First-principles data

1. Mg at a Σ = 19 (116)[11̄0] symmetric tilt GB in body-centred cubic Mo, one segregated atom for every 0.61 nm² of boundary: r²SCAN (remark: not checked against measurements) segregation energy to the free surface, referenced to a substitutional solute in bulk Mo, most favourable site on either fracture surface (negative favours segregation) -2.29 eV
2. In at the Mo(110)/TiN(111) coincidence interface with Ti-terminated TiN, one solute atom per 0.98 nm², with TiN strained 0.2% and -2.7% to fit a 14:13 surface-cell match at 0.8° rotation: r²SCAN (remark: not checked against measurements; an idealized interface, with no sites tried inside the TiN) ΔE_seg^s, bulk Mo substitutional site → TiN fracture surface (negative if segregation is favored) -1.49 eV
3. Mo(110)/BCC Ta(110) coincidence interface doped with Bi, A = 0.63 nm² per solute, coincidence lattice of 9:8 surface meshes, azimuthal rotation 19.5°, Ta strained by 1.1% and 1.1%: r²SCAN (remark: not checked against measurements; an idealized interface, with no sites tried inside the Ta; an atom of the conductor has entered the other material) E_seg^FS, solute from a bulk substitutional site in Mo to the Mo fracture surface (negative = binding) -5.22 eV